Calculated properties

Calculations on InAlP2, P-4m2 phase, with 3.12% of P replaced by S (6.8 × 10^20 cm^-3) (ordered alloy supercell, periodic charge-neutral doping, pristine r2SCAN lattice constants) with DFT-r2SCAN (remark: the same calculation in HSE06 missed its lab check) yield a spin-orbit correction to the optical effective mass m*_opt in a rigid-band model of the pristine host at equal electron density of 1 %. Calculations on magnesium-doped AlAs (F-43m) with a dopant concentration of 6.8×10²⁰ atoms/cm³ (3.12% of the aluminum replaced) (periodically repeated neutral dopants, lattice constants fixed at the undoped r2SCAN values) with DFT-r2SCAN (remark: the same calculation in HSE06 missed its lab check) yield a relative spin-orbit correction to the hole conductivity mass (host bands held rigid, equal hole density) of 25 %.